| compound | system | theory | v_L along c at constant D [km/s] |
|---|---|---|---|
| wurtzite Al₀.₆₇Sc₀.₃₃N with Zn on 8.33% of the cation sites and O on 8.33% of the anion sites | σ = 0, single SQS configuration, Al₂₈Sc₁₆Zn₄N₄₄O₄ | HSE06 hybrid DFT | 8.20 |